DFT results

- HfNiGa (space group P-62m): r²SCAN percent expansion of the a axis for 1% volume expansion 0.33, axial strain εc (%) at a volume strain of 1% 0.35
- MgTa2N4 (space group Cmcm), free holes: HSE06+SOC maximum S²σ/τ at 300 K 8.8 ×10¹⁰ W/(m K² s), maximum S²σ/τ at 600 K 24 ×10¹⁰ W/(m K² s), maximum S²σ/τ at 900 K 40 ×10¹⁰ W/(m K² s)
- baddeleyite-type titanium dioxide: r²SCAN ion-clamped dielectric constant 6.89, lattice contribution to the static dielectric constant 19.4, refractive index 2.63, linear birefringence 0.144, reflectivity below the band gap 0.201, electronic polarisability 4.59 Å³ per formula unit [experimental value: TiO2 (phase not stated): refractive index = 2.71 (polymorph); TiO2 (rutile, P42/mnm): electronic permittivity = 7.3 (square of refractive index), size of the birefringence = 0.285]
- tricalcium disilicate (Ca3Si2O7) (space group P21/c), Ca 2p, reference: calcium, in space group 225: r²SCAN binding energy EB (E_VBM = 0) 344.29 eV, core-level shift (CLS) -1.91 eV, initial-state BE shift -4.94 eV, final-state screening contribution to the chemical shift 3.03 eV
- BaAu2GeSe3S (space group P1): r2SCAN+rVV10 ΔHf -0.79 eV/atom
- In2Te3 (space group Imm2): r2SCAN and r2SCAN+rVV10 ion-clamped dielectric constant 9.20, lattice contribution to the static dielectric constant 3.59, refractive index 3.03, linear birefringence 0.009, reflectivity below the band gap 0.254, electronic polarisability 31.5 Å³ per formula unit
- BaSrMgP2 (space group Cmc21): r2SCAN+rVV10 and r2SCAN (remark: signs depend on the cell's orientation) piezoelectric coefficient d15 -1.9 pC/N, piezoelectric coefficient d24 -19.6 pC/N, piezoelectric coefficient d31 -0.5 pC/N, piezoelectric coefficient d32 -8.1 pC/N, piezoelectric coefficient d33 6.2 pC/N
- lithium tungstate (Li2WO4) (space group R-3): r²SCAN one-dimensional r.m.s. amplitude of vibration of lithium atoms at 298 K 0.124 Å, one-dimensional r.m.s. amplitude of vibration of tungsten atoms at 298 K 0.095 Å, one-dimensional r.m.s. amplitude of vibration of oxygen atoms at 298 K 0.120 Å